r2SCAN run on CuGd3GeS7 (space group P63, #173) finished: formation energy = -1.67 eV/atom
r2SCAN run on Re2TbSiC (space group Cmcm, #63) finished: unscreened plasma energy of free electrons = 3.32 eV, least unscreened plasma energy over polarisations = 2.40 eV, lowest plasmon = 19.38 eV, plasmonic quality −ε1/ε2 at 633 nm = 0.03, sunlight absorbed by an opaque piece = 43 %, daylight through a 10 nm film = 23 %
r2SCAN run on D023-ZrGa3 (space group I4/mmm) finished: volume = 17.0 Å³/atom
r2SCAN run on AlRu5Mg2P2 (space group P4/mbm, #127) finished: formation energy = -0.53 eV/atom
r2SCAN+rVV10 run on Ce2TlS6 (space group Immm, #71) finished: magnetisation = 0.052 T, spin polarisation at Fermi level = 100 %
r2SCAN run on BiSn2Au4Sb (space group I4/mmm, #139) finished: field gradient Vzz (Sn) = 1.34 ×10²¹ V/m², field gradient's asymmetry (Sn) = 0.00, field gradient Vzz (Bi) = 12.8 ×10²¹ V/m², field gradient's asymmetry (Bi) = 0.00, quadrupole coupling size (Bi) = 131 MHz, highest NQR line (Bi) = 21.8 MHz
HSE06 run on CdHg2LiF8 (space group P-1, #2) finished: computed band gap = 0.00 eV
r2SCAN+rVV10 run on NpMgBr6 (space group C2/m, #12) finished: mean Bader basin volume (Mg) = 6.0 Å³, mean Bader basin volume (Np) = 19.4 Å³, mean Bader basin volume (Br) = 37.3 Å³
r2SCAN run on Y3IrAu2Zn3 (space group P-62m) finished: states at Fermi level with spin-orbit coupling = 0.75 per eV per atom
r2SCAN run on Sn2Mn2Sc2C (space group C2/m, #12) finished: nearest neighbours (Mn–C) = 1.94 Å, nearest neighbours (Sc–C) = 2.30 Å, nearest neighbours (Mn–Sn) = 2.74 Å
r2SCAN+rVV10 run on ScY2LaAs4 (space group P2/m, #10) finished: electrons per atom (filled shells, As 4s) = 1.5, band centre from the Fermi level (filled shells, As 4s) = -10.17 eV, electrons per atom (filled shells, As 4p) = 4.0, band centre from the Fermi level (filled shells, As 4p) = -2.16 eV
HSE06 run on Ca5MnBr12 (space group C2/m) finished: sizes of the largest moments within atomic spheres (Mn) = 4.59 μB
r2SCAN run on CaNa2AsF (space group P4/mmm, #123) finished: energy above hull = 41 meV/atom, cohesive energy = 3.37 eV/atom, density = 3.15 g/cm³
r2SCAN run on MnAu3 (space group P4/mmm) finished: nearest neighbours (Mn–Au) = 2.80 Å, nearest neighbours (Au–Au) = 2.81 Å
HSE06 run on C15H16INO3 (space group P21) finished: computed band gap = 4.98 eV
r2SCAN run on NiCo2YB (space group P4/mmm, #123) finished: electrons per atom (filled shells, B 2p) = 2.9, band centre from the Fermi level (filled shells, B 2p) = -4.14 eV